| Formula | System | Theory | Remark | Result |
|---|---|---|---|---|
| Si0.5Ge0.5(100)-(2×1) surface, each dimer atom capped by one Cl | etch step (*Ge)2GeCl2 → the surface without it + GeCl2(g) (GeCl2 leaving; once the site has reacted with 1 Cl2), at a site where one Ge atom starts bonded to Cl at 2.14, Cl at 2.25, Ge at 2.43, Ge at 2.53 Å, 1.22 nm² cell | RPBE//r2SCAN+rVV10 | r2SCAN+rVV10 missed its lab check on barriers; a lower path may exist; includes the strain of a crowded layer; one random arrangement of the alloy | activation barrier relative to the initial state 0.51 eV; ETS − E_intermediate for the reverse step 0.67 eV; overall activation energy with desorption included, taken as the largest climb from any state to a later one 0.51 eV |
| amorphous InGaZnO4 with 6.9×10¹⁴ OH/cm² | reaction O-SiHCl2* + H2O → O-SiHCl(OH)* + HCl (co-reactant's ligand exchange; following O-H* + SiHCl3 → O-SiHCl2* + HCl; the grafted Si is bonded to one O of the surface), 1.16 nm² cell | ωB97M-V//r2SCAN+rVV10 | r2SCAN+rVV10 missed its lab check on barriers; a higher saddle may lie on the way; a lower path may exist; one patch of a glass that a learned potential made; the saddle covers only part of the step | activation energy with respect to the adsorbed reactant 1.06 eV; TS energy vs. separated reactants 0.35 eV; backward barrier from the adsorbed products 0.54 eV |
| anatase TiO2(001) ALD starting surface with 4.7 terminal hydroxyls (OH) per nm² | reaction O-H* + Ti(NMe2)4 → O-Ti(NMe2)3* + HNMe2 (first ligand exchange), 1.28 nm² cell | r2SCAN+rVV10 | this method missed its lab check on barriers; no saddle was found | activation barrier from the start of the path 0.00 eV; overall reaction barrier, maximum energy rise from any state to a subsequent state, including product desorption 0.69 eV |
| pristine W(110) | reaction [C2H3O2]* + Mo(C6H6)2 → [C2H3O2]Mo(C6H6)* + C6H6 at a full inhibitor layer of acetic acid (bound by AcOH → C2H3O2* + ½ H2; 7.4 per nm²), 1.48 nm² cell | rev-vdW-DF2//r2SCAN+rVV10 | not checked against measurements; a lower path may exist; from a constrained structure, not a true saddle | energy barrier with respect to the adsorbed state 2.63 eV |
| amorphous HfO2 with 6.7 OH per 100 Å² of surface | reaction InMe3 → InMe2* + Me* (InMe3 = trimethylindium), 1.19 nm² cell | optB88-vdW//r2SCAN+rVV10 | r2SCAN+rVV10 missed its lab check on barriers; one patch of a glass that a learned potential made; the saddle may be that of another motion | energy barrier with respect to the adsorbed state 0.40 eV; apparent activation energy relative to the separated reactants -0.76 eV |
| clean Si(001)-2×1, strained by +3.0% in its plane, with its top layer of As | reaction 2 As (top layer) → As2(g) + a dimer vacancy (desorption of a group V dimer) at the two atoms of one dimer (bare As and bare As), 2.51 nm² cell | HSE06-D3(BJ)//r2SCAN+rVV10 | not checked against measurements; for the first to leave a perfect terrace; no saddle was found | activation energy 6.55 eV |
| OH-terminated α-cristobalite SiO2(101), 4.9 single SiOH/nm² | reaction O-HfCl3* + H2Se → O-HfCl2(SeH)* + HCl (co-reactant's ligand exchange; following O-H* + HfCl4 → O-HfCl3* + HCl; the grafted Hf is bonded to one O and one OH of the surface), 1.63 nm² cell | RPBE//r2SCAN+rVV10 | r2SCAN+rVV10 missed its lab check on barriers; a lower path may exist | activation energy with respect to the adsorbed reactant 0.88 eV; TS energy vs. separated reactants 0.89 eV; backward barrier from the adsorbed products 0.30 eV; overall reaction barrier, maximum energy rise from any state to a subsequent state, including product desorption 0.89 eV |
| hydroxylated m-ZrO2(-111) with 4.5 bridging OH groups per nm² | reaction OH* + aniline → NHPh* + H2O (surface group's replacement), 1.33 nm² cell | r2SCAN+rVV10 | not checked against measurements; the barrier may be largely the molecule's release from another site; the product isn't quite the equation's | activation energy with respect to the adsorbed reactant 0.26 eV; TS energy vs. separated reactants -1.17 eV; backward barrier from the adsorbed products 0.03 eV; overall reaction barrier, maximum energy rise from any state to a subsequent state, including product desorption 1.49 eV |
| a-Si3N4 surface bearing 4.3 NH2 groups and 4.3 NH groups per nm² | reaction C2H5S2* → C2H4S + S* + H* at a full inhibitor layer of 1,2-ethanedithiol (bound by ethanedithiol + NH2* → C2H5S2* + NH3; 3.4 per nm²), 1.16 nm² cell | HSE06-D3(BJ)//r2SCAN+rVV10 | r2SCAN+rVV10 missed its lab check on layers' densities and losses; its edge-sharing tetrahedra may be unusually reactive; one patch of a glass that a learned potential made; other bonds change too; the reference surface relaxed to a lower form; the slab has a lower form | activation barrier 2.28 eV; reaction energy with products adsorbed 1.02 eV; ΔEr (gaseous product desorbed) 1.68 eV; energy required to desorb the gaseous product 0.66 eV |
| clean silicon (001) surface with the 2×1 reconstruction | reaction SiH3Cl(g) → SiH2Cl* + H* (dissociative adsorption) at facing atoms of two dimer rows (bare Si and bare Si), 2.36 nm² cell | rev-vdW-DF2//r2SCAN+rVV10 | r2SCAN+rVV10 missed its lab check on barriers | ΔE‡ relative to the adsorbed reactants 0.06 eV; energy of the transition state with respect to the infinitely separated reactants -0.39 eV; reverse activation energy 1.32 eV; overall barrier Eb (biggest climb from any state to a downstream state in the energy diagram) 0.06 eV |
| clean germanium (001) surface with a 2×1 reconstruction | reaction Sb (adatom) + Ge (top layer) → Sb (top layer) + Ge (adatom) (an adatom's exchange into the top layer), 2.56 nm² cell | RPBE//r2SCAN+rVV10 | not checked against measurements | activation energy 0.71 eV; reverse activation energy 1.02 eV |
| bare TiN(100) | reaction Ru(dmbd)(CO)3 → Ru(CO)3* + dmbd* (Ru(dmbd)(CO)3 = tricarbonyl(2,3-dimethylbutadiene)ruthenium) at a full inhibitor layer of butanethiol (bound by BuSH → C4H9S* + ½ H2; 5.6 per nm²), 1.78 nm² cell | r2SCAN+rVV10 | not checked against measurements; from a constrained structure, not a true saddle; its electronic state is in doubt; the inhibitors move aside, over an unknown barrier; the reference layer relaxed to a lower form | energy barrier with respect to the adsorbed state 6.38 eV |